Calculated properties

Formula, Space group, Theory, Optical absorption edge at 1 μm⁻¹ (direct transitions only) [eV], Calculated excess of the optical onset over the energy gap [eV], Optical absorption edge at 10 μm⁻¹ (direct transitions only) [eV], 589 nm absorption coefficient due to k-conserving transitions [per μm], Maximum theoretical PV efficiency for a 0.5-micrometer-thick absorber (direct absorption only) [%]
RbTaOCl4, "C2, #5", r2SCAN+rVV10 shifted to the HSE06 gap, 4.38, 0.15, 4.51, 0.00, 0.0
Cs2SrH2F2, "I4/mmm, #139", r2SCAN+rVV10 shifted to the HSE06 gap, 4.81, 0.16, 5.53, 0.00, 0.0
BaCa2WN4, "Pmn2_1, #31", r2SCAN shifted to the HSE06 gap, 3.77, 0.21, 4.02, 0.00, 0.4
BiAsO4, Cmcm, r2SCAN shifted to the HSE06 gap, 5.00, 0.22, 5.13, 0.00, 0.0
CrVO3, "R3c, #161", r2SCAN+U shifted to the HSE06 gap, 3.06, 0.02, 3.90, 0.00, 3.0
NaPbBr2Cl, Cmcm, r2SCAN shifted to the HSE06 gap + spin-orbit coupling, 3.84, 0.20, 3.99, 0.00, 0.2
CaLa2HfO6, "R3, #146", r2SCAN shifted to the HSE06 gap, 6.18, 0.12, 6.35, 0.00, 0.0
Ra2ReF8, "C2/m, #12", r2SCAN shifted to the HSE06 gap, 6.63, 2.61, 7.94, 0.00, 0.0
CaBiVO5, "P-1, #2", r2SCAN shifted to the HSE06 gap, 4.12, 0.10, 4.38, 0.00, 0.0
thortveitite-type Mg2P2O7, -, r2SCAN shifted to the HSE06 gap, 7.91, 0.42, 9.38, 0.00, 0.0
C6H2K2N2O4, Pnma, r2SCAN+rVV10 shifted to the HSE06 gap, 4.03, 0.20, 5.26, 0.00, 0.0
C14H19BO4, P21, r2SCAN+rVV10 shifted to the HSE06 gap, 4.96, 0.00, 5.07, 0.00, 0.0